Calculated properties

r²SCAN run on tetragonal Co1 Ru1 Si2 Y1 [I-4m2, No. 119] finished: ΔH_f = -0.86 eV atom⁻¹
GGA-PBE run on SrCa(O2)3 [Pm-3] finished: volume = 12.7 Å³ per atom
r²SCAN+U+rVV10 fit to orders run on orthorhombic Mn2 O5 Sr2 [Pbam, No. 55] finished: magnon bandwidth W from a fit to the energies of magnetic configurations = 104 meV, θ_CW (fit to energies of magnetic configurations) = 27 K, spin-wave velocity v_sw from exchange constants fitted to different magnetic orders = 17.5 km/s
PBE+U run on alpha-NaMnO2 finished: ΔH_f = -1.97 eV atom⁻¹
r²SCAN run on tetragonal Ge3 La2 Ni4 P1 [P4mm, No. 99] finished: volume = 16.9 Å³ per atom
r²SCAN run on rhombohedral O12 Sc6 W1 [R-3, No. 148] finished: volumetric mass density = 4.98 g/cm3, energy relative to the most stable decomposition products = -14 meV per atom, atomization energy per atom = 7.05 eV atom⁻¹
r²SCAN run on tetragonal Ca2 Ge3 Mn5 [I4/mmm, No. 139] finished: ΔH_f = -0.37 eV atom⁻¹
r²SCAN+rVV10 run on Tl3SbS3 [R3m] finished: ΔH_f = -0.37 eV atom⁻¹